- W$_2$Mo$_2$S$_7$Se (P3m1), 1 GPa: r2SCAN+D3(BJ) relative volume variation -1.973 %
- MgCdZn$_2$O$_4$ (P3m1), 8 GPa: DFT (LDA) relative volume variation -5.070 %
- ZrMn$_4$Al$_8$ (I4/mmm), 6 GPa: DFT (r2SCAN) relative volume variation -3.464 %
- AlBN2 (P-6m2), at 2 GPa: rVV10 relative volume variation -5.969 %